Computed values

CH3-terminated α-cristobalite SiO2(101) (4.9 Si-CH3/nm²) / HSE06 ΔSCF on r2SCAN+rVV10 geometries (remark: its lab check passed, but had no case like this) / bulk-like Si 2p3/2 binding energy at about 4 Å depth (vacuum-level reference, calibrated using one measured line): 107.46 eV / bulk-like O 1s binding energy at about 4 Å depth (vacuum-level reference, calibrated using one measured line): 536.75 eV
(110) face of silicon whose topmost atoms each carry a single hydrogen atom, surface Si atom (bonded to H and 3 Si; 2.0 Å below the adsorbate-free surface's top heavy atom) beside reacted F2 (split into 2 × F (on Si)), coverage 0.80 per nm² / r2SCAN ΔSCF on r2SCAN+rVV10 geometries (remark: other products may be lower) / Si 2p3/2 BE (vs. E_vac of the adsorbate-free surface, one-point calibration to experiment): 104.08 eV / Si 2p3/2 binding energy shift relative to the substrate peak: 0.19 eV / initial-state contribution to the substrate-referenced silicon 2p3/2 binding-energy shift: 0.00 eV / relaxation contribution to the Si 2p3/2 chemical shift with respect to the substrate peak: 0.19 eV